Simulation summary

Within HSE06, a (011̄2)-oriented surface of barium zirconium oxide (Ba₄ZrO₆) (No. 167) (terminated by O over 2 Ba, from the bulk band edges) is found to have an ionization potential (IP) of 3.48 eV.
Within r2SCAN, a (001)-oriented SrCo₂GeN surface (No. 63) (terminated by a half layer of SrGe over Co) is found to have a direction-averaged surface stress (tensile positive) of 1.4 N/m.
A Sb-on-Al antisite in ordered Ga₀.₈Al₀.₂Sb (No. 160) (in the growth environment that most promotes this defect) was studied in r²SCAN+rVV10 with HSE06 band edges (remark: further charges may be stable), where its formation energy for EF in the middle of the band gap equals 1.45 eV.
Within r²SCAN with HSE06 band edges, a Se substitutional on P in strontium phosphide (SrP₂) (No. 14) (Wyck. 4e, frac. coords [0.29, 0.63, 0.93]) is found to have a no. of unpaired electrons for defect charge +1 of 0.00, a no. of unpaired electrons for defect charge 0 of 1 and a no. of unpaired electrons for defect charge -1 of 0.00.
Within r²SCAN+rVV10 with HSE06 band edges, O on Br's site in Ba2AsSe3Br (Pnma) (remark: further charges may be stable) is found to have a zero-phonon line for electron capture in charge state 0 of 2.12 eV, a lattice relaxation energy for electron capture by the 0 charge state of 0.73 eV, an avg. phonon energy (e⁻ capture at q = 0) of 14 meV, a lower-bound Huang-Rhys factor for capture of an electron by the defect with charge 0 of 51.8, a classical NMP barrier (e⁻ capture, initial charge state 0) of 0.67 eV and a peak photon energy emitted if electron capture by the 0 charge state is radiative of 1.39 eV.
Within r²SCAN+rVV10 with HSE06 band edges, an As-on-Ge antisite in chalcopyrite CdGeAs₂ (No. 122) (in the growth environment that most promotes this defect) is found to have a defect formation energy at the valence band maximum (q = +1) of 0.45 eV, a defect formation energy at the valence band maximum (q = 0) of 0.97 eV and a defect formation energy at the valence band maximum (q = -1) of 2.15 eV.
a (001)-oriented InSb-IV surface (No. 63) (terminated by Sb over In) was studied in r²SCAN+rVV10, where its shift of the outer Sb atoms toward the vacuum, relative to the slab midplane equals 0.26 angstrom.
η-Ta2N3 (Pnma) was studied in r2SCAN, where its volume per atom equals 9.9 Å³/atom.